According to PBEsol at r²SCAN's lattice, the arsenic–chlorine complex (As_Si–Cl_C) in 4H-CSi (4H polytype, charge +2, Cs symmetry, atom: the defect's Cl, with 3 Si and 1 As as neighbours) has a highest local vibrational mode (LVM) frequency with only this atom allowed to move of 294 cm^-1.
According to r²SCAN, the carbon–magnesium complex (C_O–Mg_Hf) in HfO₄Zr (space group Pc) (polar orthorhombic phase, Hf and Zr in alternate (001) planes, charge -2, at a 3-fold site of O, C1 symmetry, atom: the defect's C, with 1 O, 2 Zr, 1 Hf and 1 Mg as neighbours) has a highest local vibrational mode (LVM) frequency with only this atom allowed to move of 729 cm^-1, an Einstein wavenumber along the intermediate principal axis (all other atoms fixed) of 633 cm^-1 and an Einstein wavenumber along the softest principal axis (all other atoms fixed) of 504 cm^-1.